r2SCAN+rVV10 gives bis(cyclopentadienyl)ruthenium adsorbed on clean NiAl(110) (0.92 nm² cell) a shortest H–Ni distance between the molecule and the surface (H in the molecule, Ni in the surface) of 2.72 Å and a net QTAIM (Bader) charge of the adsorbed species of -0.04 e.